Simulation summary

- KYTiSnO6 (P21/c): r²SCAN+rVV10 mass per unit volume 5.05 g cm⁻³, formation energy with respect to competing phases 9 meV per atom, cohesive energy 6.01 eV per atom
- Sc6Hf4C8Sb (P2/m): r2SCAN mass per unit volume 6.87 g cm⁻³, formation energy with respect to competing phases 22 meV per atom, cohesive energy 6.81 eV per atom, density of states at the Fermi level 0.17 per eV per atom
- Zr2TaC2N (P-3m1): r2SCAN mass per unit volume 9.24 g cm⁻³, formation energy with respect to competing phases -17 meV per atom, cohesive energy 7.83 eV per atom, density of states at the Fermi level 0.27 per eV per atom
- potassium palladium platinum arsenide K4PdPtAs4 (C2/m): r²SCAN+rVV10 mass per unit volume 4.60 g cm⁻³, formation energy with respect to competing phases 2 meV per atom, cohesive energy 3.26 eV per atom
- nickel cadmium indium sulfide Ni3CdInS2 (R-3m): r²SCANh mass per unit volume 6.93 g cm⁻³, formation energy with respect to competing phases 13 meV per atom
- cesium lithium yttrium selenide Cs2LiY3Se6 (P321): r²SCAN+rVV10 mass per unit volume 4.48 g cm⁻³, formation energy with respect to competing phases 39 meV per atom, cohesive energy 4.68 eV per atom
- Al4Ge3O12 (P2/m): r2SCAN mass per unit volume 4.68 g cm⁻³, formation energy with respect to competing phases 20 meV per atom, cohesive energy 5.76 eV per atom
- tantalum copper phosphide TaCu7P4 (P-43m): r2SCAN mass per unit volume 7.31 g cm⁻³, formation energy with respect to competing phases 47 meV per atom, cohesive energy 4.28 eV per atom